First-principles data

When the gas-phase reaction BH2(iBu) → BH3 + Me2C=CH2 is calculated with transition-state theory on r²SCAN-D4//ωB97M-V (remark: not checked against measurements; the saddle lies below the separated products), the log10 k_uni (s⁻¹) in the high-pressure limit at 200 °C is 3.3, the log10 k_uni (s⁻¹) in the high-pressure limit at 300 °C is 5.7 and the log10 k_uni (s⁻¹) in the high-pressure limit at 400 °C is 7.4. We ran harmonic transition-state theory on optB88-vdW//rev-vdW-DF2 on the reaction Ru(acac)3* + H* → Ru(acac)2* + Hacac* on Ru(10-11) (Hacac: acetylacetone (enol), acac: acetylacetonate) (remark: the same calculation in rev-vdW-DF2 missed its lab check on barriers; close to its periodic image, so may depend on the cell's size; the saddle is only one stage's, and another may be higher; the barrier may be far too high, as the path may not begin at the reactant's lowest pose; DFT didn't follow the whole path) and found that its log10 of the forward reaction rate per site in s⁻¹ at unit coverages and 200 °C is -4.7, its log10 of the forward reaction rate per site in s⁻¹ at unit coverages and 300 °C is -1.4, its log10 of the forward reaction rate per site in s⁻¹ at unit coverages and 400 °C is 0.8 and its base-10 logarithm of the per-site reverse rate constant in s⁻¹ at 300 °C and unit coverages is 0.7. We ran ωB97M-V//r²SCAN+rVV10 on a full inhibitor layer of butanethiol (bound by BuSH + NH2* → C4H9S* + NH3) on aminated m-HfO2(001) (3.8 μ-NH2 and 3.8 μ-OH per nm²) (supercell area 1.06 nm², surface density 3.8 molecules per nm²) (remark: r2SCAN+rVV10 missed its lab check on layers' densities and losses; the slab has a lower form) and found that its mean reaction energy, ΔE_rxn, per molecule is -0.43 eV and its reaction energy of re-inserting the least stable molecule into the layer is -0.57 eV. We ran r²SCAN ΔSCF on an O atom (of a hydroxyl; neighbours Zn at 1.96 Å (which has 4 O), In at 2.17 Å (6 O); H at 0.983 Å; 0.98 Å from the defect) at interstitial H (charge +1; as a hydroxyl; nearest metals Zn at 2.3 Å, Ga at 2.4 Å, In at 2.5 Å, In at 2.8 Å and Zn at 3.0 Å) in amorphous InGaZnO4 cooled from the melt at 3 K/ps (remark: a learned potential made the glass; includes a lasting rearrangement of the glass; without the cell's charged background, about 0.2 eV higher per unit of positive charge) and found that its O 1s chemical shift in binding energy, referenced to the average of all O sites in the defect-free film is 0.84 eV.